Task: estimate the GGA-PBEsol result for Sn2Si5 (C2/m).
Answer: compression modulus 72 GPa

Task: estimate the SevenNet-l3i5 (machine-learned potential) result for L12 Fe₃Ga.
Answer: compression modulus 178 GPa

Task: estimate the MEAM (force field) result for Co₂Fe₂Mn (P3m1).
Answer: compression modulus 183 GPa

Task: estimate the GGA-PBEsol result for As₂InPd₇Sb₂ (C2/m) (remark: doubtful: it relaxed to a cell whose proportions differ from the given one's by over 8%).
Answer: compression modulus 117 GPa